Within r2SCAN, tetragonal AgBa2NaH6 (P4/mmm, No. 123) is found to have an electron effective mass in the lightest direction of 0.40 m_0, a maximum directional electron effective mass of 0.63 m_0, a m*_DOS,e of 0.55 m_0, an interband spacing to the next-higher band at the electron band edge of 0.52 eV, a minimum energy separation to the next conduction band for states near the CBM of 0.05 eV and an effective hole mass m_h* along the direction of smallest mass of 0.23 m_0. Within a calculation of effective masses (r²SCAN on LDA's structure, without spin-orbit coupling), rhombohedral Sn2Cs2O3 (R-3m, No. 166) is found to have an electron effective mass in the lightest direction of 0.37 m_0, a maximum directional electron effective mass of 0.59 m_0, a m*_DOS,e of 0.68 m_0, an interband spacing to the next-higher band at the electron band edge of 0.00 eV, a minimum energy separation to the next conduction band for states near the CBM of 0.00 eV and an average effective mass of holes of 0.25 m_0. Within a calculation of effective masses (r²SCAN on HSE06+D3's structure, without spin-orbit coupling), ZrICl (P21/m) is found to have an electron effective mass in the lightest direction of 0.37 m_0, a maximum directional electron effective mass of 8.66 m_0, a m*_DOS,e of 2.64 m_0, an interband spacing to the next-higher band at the electron band edge of 1.41 eV, a minimum energy separation to the next conduction band for states near the CBM of 1.12 eV and an average effective mass of holes of 0.86 m_0. Within r2SCAN, orthorhombic AlReSi (Cmcm, No. 63) is found to have an electron effective mass in the lightest direction of 0.27 m_0, a maximum directional electron effective mass of 0.83 m_0, a m*_DOS,e of 1.62 m_0, an interband spacing to the next-higher band at the electron band edge of 1.47 eV, a minimum energy separation to the next conduction band for states near the CBM of 0.00 eV and an effective hole mass m_h* along the direction of smallest mass of 0.21 m_0. Within r2SCAN, Li4FeSb2 (P4122) is found to have an electron effective mass in the lightest direction of 1.29 m_0, a maximum directional electron effective mass of 1.95 m_0, a m*_DOS,e of 2.10 m_0, an interband spacing to the next-higher band at the electron band edge of 0.00 eV, a minimum energy separation to the next conduction band for states near the CBM of 0.00 eV and an abs(E_c↑ − E_c↓) of 0.00 eV. Within r2SCAN, orthorhombic CrSeBr (Pmmn, No. 59) is found to have an electron effective mass in the lightest direction of 0.24 m_0, a maximum directional electron effective mass of 12.41 m_0, a m*_DOS,e of 2.01 m_0, an interband spacing to the next-higher band at the electron band edge of 0.22 eV, a minimum energy separation to the next conduction band for states near the CBM of 0.00 eV and an effective hole mass m_h* along the direction of smallest mass of 0.08 m_0. chalcopyrite FeAgSe2 (I-42d, No. 122) was studied in a calculation of effective masses (r²SCAN on HSE06's structure, without spin-orbit coupling), where its electron effective mass in the lightest direction equals 1.26 m_0, its maximum directional electron effective mass equals 2.11 m_0, its m*_DOS,e equals 1.72 m_0, its interband spacing to the next-higher band at the electron band edge equals 0.17 eV, its minimum energy separation to the next conduction band for states near the CBM equals 0.06 eV and its abs(E_c↑ − E_c↓) equals 0.00 eV. ScSI (Pmmn) was studied in r2SCAN, where its electron effective mass in the lightest direction equals 1.29 m_0, its maximum directional electron effective mass equals 5.28 m_0, its m*_DOS,e equals 6.61 m_0, its interband spacing to the next-higher band at the electron band edge equals 0.02 eV, its minimum energy separation to the next conduction band for states near the CBM equals 0.00 eV and its effective hole mass m_h* along the direction of smallest mass equals 0.22 m_0. monoclinic AsTeI (Pc, No. 7) was studied in r²SCAN+rVV10, where its electron effective mass in the lightest direction equals 0.03 m_0, its maximum directional electron effective mass equals 47.14 m_0, its m*_DOS,e equals 1.11 m_0, its interband spacing to the next-higher band at the electron band edge equals 0.34 eV, its minimum energy separation to the next conduction band for states near the CBM equals 0.26 eV and its effective hole mass m_h* along the direction of smallest mass equals 0.14 m_0. PbGe3Te4 (R3m) was studied in r2SCAN, where its electron effective mass in the lightest direction equals 0.19 m_0, its maximum directional electron effective mass equals 0.33 m_0, its m*_DOS,e equals 0.41 m_0, its interband spacing to the next-higher band at the electron band edge equals 0.00 eV, its minimum energy separation to the next conduction band for states near the CBM equals 0.00 eV and its effective hole mass m_h* along the direction of smallest mass equals 0.28 m_0. Within a calculation of effective masses (r²SCAN on HSE06+D3's structure, without spin-orbit coupling), orthorhombic SnSe (Pnma, No. 62) is found to have an electron effective mass in the lightest direction of 0.06 m_0, a maximum directional electron effective mass of 1.57 m_0, a m*_DOS,e of 0.50 m_0, an interband spacing to the next-higher band at the electron band edge of 2.67 eV, a minimum energy separation to the next conduction band for states near the CBM of 0.85 eV and an average effective mass of holes of 0.16 m_0. When it is measured, the hole mass is 0.15 m_e (orthorhombic, density-of-states). YHf2TaO8 (P2/c) was studied in r2SCAN, where its electron effective mass in the lightest direction equals 1.45 m_0, its maximum directional electron effective mass equals 3.64 m_0, its m*_DOS,e equals 2.18 m_0, its interband spacing to the next-higher band at the electron band edge equals 0.23 eV, its minimum energy separation to the next conduction band for states near the CBM equals 0.07 eV and its abs(E_c↑ − E_c↓) equals 0.00 eV.